Computed values

GaBP2 (space group P-4m2) | PBEsol on HSE06 bands with spin–orbit coupling | electron mobility at 300 K (mean over directions) 1191 cm²/(V s) | electron mobility at 300 K (along c) 1795 cm²/(V s) | electron mobility at 300 K (normal to the strained plane) 1795 cm²/(V s) | hole mobility at 300 K (mean over directions) 640.2 cm²/(V s) | hole mobility at 300 K (in the basal plane) 594.3 cm²/(V s) | hole mobility at 300 K (in the strained plane, on average) 594.3 cm²/(V s)
rock-salt GaTe (space group Fm-3m, cubic) | r²SCAN | electron-phonon coupling constant λ 0.766 | electrons' mean free path at 300 K 6.397 nm